Calculated properties

When the reaction SiH2Cl2* → SiHCl2* + H* on Si-terminated tetragonal WSi2(112) precovered with 4.8 CH3 per nm² (1.24 nm² cell) is calculated with harmonic transition-state theory on optB88-vdW//rev-vdW-DF2 (remark: the same calculation in rev-vdW-DF2 missed its lab check on clean surfaces' barriers; the surface itself rearranges; the saddle is mainly another motion than the bond's breaking), the log10 k_fwd (s⁻¹) at 200 °C is 1.6, the log10 k_fwd (s⁻¹) at 300 °C is 3.3, the log10 k_fwd (s⁻¹) at 400 °C is 4.5 and the log10 of the reactive uptake coefficient at 300 °C, excluding site blocking by the layer is -9.8.
We ran optB88-vdW//rev-vdW-DF2 on Si3H8 on Si-terminated C54 TiSi2(111) with preadsorbed CH3CH(CH3)O (4.4 nm⁻²) (1.36 nm² cell) (remark: the same calculation in rev-vdW-DF2 missed its lab check on clean surfaces; the surface itself rearranges; the layer rearranges into a lower form than its reference; an adsorbed state may be short-lived; it may split as it lands; the search may have missed a lower arrangement of the layer; it binds differently on the clean surface) and found that its change in adsorbate binding energy from the clean surface (positive = weakened, negative = strengthened) is 0.21 eV.
We ran r²SCAN on Y at the Σ7 (321)[-111] symmetric tilt grain boundary in bcc Mo (substituting for Mo 2.3 Å from the boundary plane, one solute atom per 0.93 nm²) (remark: this method missed its lab check) and found that its segregation energy relative to a substitutional site in bulk Mo (negative = favorable segregation) is -1.07 eV.
When C on O's site in rutile SnO2 (P42/mnm) (charge -1, 1 unpaired electron, no free-carrier scattering, 1e20 defects/cm³) is calculated with PBEsol (partly with r²SCAN force constants) + T-matrix and Boltzmann transport (remark: the same calculation in r2SCAN missed its lab check on dopants that give free carriers; the defect's scattering is probably a little low; leaves out scattering by the defect's spin or reorientation), the average phonon-defect scattering rate at 1.5 THz is 0.36 ns⁻¹, the average phonon-defect scattering rate at 2 THz is 1.3 ns⁻¹, the average phonon-defect scattering rate at 3 THz is 26 ns⁻¹, the average phonon-defect scattering rate at 4 THz is 25 ns⁻¹, the average phonon-defect scattering rate at 6 THz is 43 ns⁻¹ and the average phonon-defect scattering rate at 8 THz is 42 ns⁻¹.